Formula, Space group, Functional, Remark, Energy of formation [eV/atom]
C42H24N16Se2, #2, r2SCAN+D3(BJ), -, 0.14
ZnCdSSe, #186, WC, -, -0.64
CdHg4STe4, Imm2, DFT-r2SCAN, -, -0.27
Pb2Mg2P3As, #5, PET-MAD-S 1.6 (machine-learned potential), -, -0.22
Zn2PdAgTi8, #139, r2SCAN+rVV10, -, -0.22
ZrGeO4, R-3m, DFT-PBEsol, -, -2.26
HZO, #141, DFT-PBEsol, -, -3.57
Ga4NP2As, #25, DFT-PBEsol, -, -0.31
PtZnO3, #65, DFT (LDA), doubtful: it includes the strain energy of another functional's geometry, -1.10
Sn4C2TeSe, #187, PBEsol+SOC, doubtful: it includes the strain energy of another functional's geometry, 0.55
SrBi2HfO6, R3, DFT-r2SCAN, -, -2.43
PtAuPb2, Pmma, MS2, doubtful: it includes the strain energy of another functional's geometry, -0.10